Within HISS, the (010) LiO<sub>3</sub> surface (Imm2) (9.9 Å thick film) is found to have a mean density of states in a window of roughly ±0.2 eV centred on E<sub>F</sub> of 0.136 states/eV per atom.
Iron replacing cobalt (Fe<sub>Co</sub>) in Al<sub>3</sub>CoRu<sub>2</sub> (I4/mmm) (doped with 25% iron) was studied in DFT (r2SCAN), where its spin polarisation of the electronic states near the Fermi level equals -12.61 %, its total magnetization of the cell equals 3.189 μB and its highest spin moment of any atom equals 2.847 μB.
the (101) Cr<sub>2</sub>La<sub>3</sub>N<sub>6</sub> surface (I4/mmm) (3.7 Å thick film) was studied in DFT (PBEsol), where its surface energy per unit area equals 1.19 J m⁻².
the (101) RhLaAsF surface (P4/nmm) (10.9 Å thick film) was studied in MS-B86bl, where its work function Φ equals 3.54 eV.
The (110) surface of Hf3Fe2In (P4/mmm) (12.9 Å film) was studied in r2SCAN+rVV10, where its surface energy per unit area equals 2.17 J m⁻².
A neutral copper vacancy (V<sub>Cu</sub>) in Zn<sub>3</sub>CuAgLa (P-6m2) (36-atom cell, chemical potentials of the pure elements) was studied in DFT (r2SCAN), where its formation energy equals 0.70 eV.
Fe<sub>11</sub>Si<sub>5</sub> (Pm-3m) was studied in PBEsol+DMFT, where its maximum PM-phase persistent d-shell moment equals 2.350 μB and its largest instantaneous d-shell magnetic moment equals 2.612 μB.
Yttrium replacing zirconium (Y<sub>Zr</sub>) in IrTiZr (C2/m) (1-in-12 replacement) was studied in r2SCAN+SOC, where its mean density of states in a window of roughly ±0.4 eV centred on E<sub>F</sub> equals 0.738 states/eV per atom.
MnSeF (P3m1) was studied in hybrid DFT (HSE06), where its magnetic moment equals 1.33 μB/atom.
Within HISS, a neutral Ga-on-Mg antisite in MgScIr4Ga2 (P4/mmm) (32-atom cell) is found to have a mean density of states in a window of roughly ±0.4 eV centred on E<sub>F</sub> of 0.109 states/eV per atom.
S substituting for As (site 4 of 4) in In2GaPAs2 (Pm) (1 in 8) was studied in PET-OMat-S (machine-learned potential), where its energy of substitution equals -0.49 eV.
the (010) CdCu<sub>2</sub>GeS<sub>3</sub>Te surface (Cm) (11.9 Å thick film) was studied in DFT (PBEsol), where its electron affinity equals 4.54 eV.